Computed values

NOP (#24); mTASK; calculated E$_{gap}$: 7.28 eV